Co₄ZrTaSi₄ [Cmmm] by r2SCAN => longest distance from Ta to its first shell of neighbours 3.015 Å